Computed values

1. boron and yttrium co-doped zinc blende AlN, 12.5 at.% B and 12.5 at.% Y on the cation sublattice, fully relaxed Al36B6Y6N48 supercell, one special quasi-random structure: PBEsol (remark: not checked against measurements) energy referenced to the wurtzite polymorph 45.4 meV per formula unit
2. monoclinic InGaZnO4 (space group P2/m), Cr_Ga, Ga and Zn ordered in rows, charge +1, spin 1, about Cs symmetry, nucleus: Cr with 5 O at 1.75 to 2.09 Å, part of the defect and with the most spin: PBEsol on HSE06 geometries N↑ − N↓ in the atom's Voronoi cell 1.821 electrons
3. cubic AlAs (space group F-43m), slip by 1/2[1-10] on the (111) plane, shuffle set, normal strain of −3% (negative = compressive), energies as enthalpies at that constant normal stress: r2SCAN (remark: not checked against measurements) γus (normal and lateral relaxation) 1098 mJ/m², fraction of the full slip at which the generalized stacking fault energy peaks, also relaxed laterally 0.5
4. Si(110), with one F on each top Si atom, etch step (*Si)(*SiF)2SiF + HF(g) → (*SiF)2SiF2 + *SiH (HF breaking the Si-Si back bond), 1.25 nm² cell: r2SCAN+rVV10 (remark: its k-points omit Γ, so the gap may be too wide) energy of the highest occupied state of the initial slab, referenced to vacuum -7.01 eV, lowest unoccupied level of the slab relative to the vacuum level before reaction -5.02 eV
5. low-cristobalite SiO2(101) with 4.9 F per nm², ligand transfer F* + SiCl(CH3)3 → Cl* + SiF(CH3)3, which hands Cl to a top Si atom (originally bonded to 3 O and 1 F), periodic surface cell, 1.63 nm² in area: r2SCAN+rVV10 (remark: not checked against measurements) adsorption energy before reaction (negative if bound) -0.44 eV, energy of reaction between the separated reactants and the separated products 0.14 eV, energy of reaction from the isolated reactants to the adsorbed products, without desorption -0.20 eV, energy change on desorption of the gaseous product 0.34 eV
6. dissociation step *COH → *OH + *C on the (321) facet of Mo: rev-vdW-DF2 (remark: not checked against measurements) reaction energy with each species adsorbed separately -1.76 eV
7. bare copper(111), reaction [C6H6N]* + Hf(NO3)4 → NO3* + [C6H6N]Hf(NO3)3 at a full inhibitor layer of aniline (bound by aniline → C6H6N* + ½ H2; 5.4 per nm²), less one molecule per cell,, 1.48 nm² surface unit cell, gas-phase pressure of 10 Pa: transition-state theory on rev-vdW-DF2//r2SCAN+rVV10 (remark: not checked against measurements; a higher saddle may lie on the way; a surface atom is drawn up, over an unknown barrier; an unconfirmed saddle; with estimated vibrations) log10[k(250 °C)/s⁻¹] for the adsorbed precursor state reacting -13.7
8. polar orthorhombic (Pca21) HfO2 with Y on 12.5% of the cation sites and Nb on 12.5% of the cation sites, cell relaxed to zero stress, single Hf24Y4Nb4O64 SQS, all units switched together via the tetragonal structure: r2SCAN+rVV10 cell volume per cation at the saddle point 33.72 Å3, calculated band gap (at the transition state) 3.6 eV
9. dissociation of adsorbed Mo(NH)I into adsorbed MoNI and H on Mo/N-terminated β-Mo2N(001): harmonic transition-state theory on rev-vdW-DF2 (remark: this method missed its lab check on barriers; the program warned about an electronic state) log10 kf(200 °C) in s⁻¹ 3.2, log10 kf(300 °C) in s⁻¹ 4.9, log10 kf(400 °C) in s⁻¹ 6.1, lg(k_rev/s⁻¹) at 300 °C, site-normalised, unit coverages 3.3
10. HfO2/SiO2 on Si(001) (model 2), O atom (bonded to 2 Si at 1.61 to 1.63 Å with an angle of 137°; 3.0 Å into the amorphous SiO2 from the SiO2/HfO2 interface nearest the channel's lower face) in a stack: HSE06 ΔSCF (remark: atoms' shifts narrowly missed their lab check; one small model of the interface) shift in oxygen 1s binding energy from the average for atoms inside the amorphous SiO2 layer atop the channel -0.52 eV
11. gas-phase dissociative ionization e⁻ + MoMeCl3 → MoMeCl2⁺ + Cl + 2 e⁻: r2SCAN-D4//ωB97X-D3(BJ) (remark: not checked against measurements) thermochemical threshold Eth(0 K) 12.16 eV
12. β-Ga2O3 (space group C2/m), vacancy of O next to a vacancy of O, on the O site with 3 Ga neighbours at a mean 1.87 Å and the O site with 3 Ga neighbours at a mean 1.87 Å, net spin 1 μB at charge +1 and 0 μB at charge 0, in a metastable form at charge +1: HISS (remark: one charge is never the lowest (negative U); such values missed their lab check) luminescence band width at 0 K for capture of an electron by the defect with charge +1 0.57 eV